cubic Cs4MgCr3Br12 in Im-3, #204; r2SCAN; V/N 31 Å³/atom
trigonal LiVMoCl6 in P312, #149; r2SCAN+U; V/N 23 Å³/atom
aragonite (calcium carbonate); r2SCAN+rVV10; crystal density 3.02 g cm⁻³; signed distance to the hull of all other phases (positive above) -220 meV atom⁻¹; cohesive energy (E_coh) 6.18 eV/atom; vs experiment: density 2.9 g/cm³ (aragonite); CaCO3 (R-3c): cohesive energy 2850 kJ/mol (standard enthalpy of atomization)
double perovskite Ba2YSbO6 in Fm-3m; G0W0 with the Bethe-Salpeter equation (from r2SCAN); theoretical optical bandgap at the G0W0/BSE level 5.82 eV; lowest direct exciton energy (G0W0+BSE) 5.82 eV; theoretical binding energy of the exciton associated with the optical gap 0.51 eV
tetragonal Zr3Co4NiB2 in P4/mbm, #127; r2SCAN; heat of formation -0.4 eV/atom
RbFe2Te3 in Cmcm; r2SCAN linear response, mean field; mean-field Néel temperature T_N from linear-response theory 1566 K
double perovskite Ca2MgTeO6; r2SCAN; heat of formation -2.5 eV/atom
monoclinic manganese trifluoride in C2/m, #12; r2SCAN+U; magnetic moment per atom 0.0 μB/atom
tetragonal HoAgSe2 in P-421m, #113; r2SCAN (remark: 4f moments left out); magnetic moment per atom 0.0 μB/atom
orthorhombic TcOF2 in Cmc21, #36; r2SCAN+rVV10; largest atomic magnetic moment 1.52 μ_B; magnetization 0.00 T; FM stabilisation energy against the most favourable competing order -86 meV per magnetic atom
NaHg4F5 in I4/mmm; r2SCAN; theoretical Eg (direct) 2.05 eV
CdFe2O4 spinel ferrite; r2SCAN+U; magnetic moment per atom 0.0 μB/atom
rhombohedral NaCeS2 in R-3m, #166; PBE; elastic shear modulus 24 GPa; Young's modulus E 59 GPa
monoclinic Li2NiAl2O5 in Cm, #8; r2SCAN; largest atomic magnetic moment 1.62 μ_B; FM stabilisation energy against the most favourable competing order 0.0 meV per magnetic atom
cubic BaF2 in Fm-3m, (331) surface; r2SCAN; γ_surf 0.5 J/m^2; vs experiment: BaF2 (Fm-3m): surface energy 0.28 J/m² (single crystal, solid-vapour)
cubic Cu3Ir4O12 in Im-3, #204; r2SCAN (remark: the magnetic order is undecided); magnetic moment per atom 0.3 μB/atom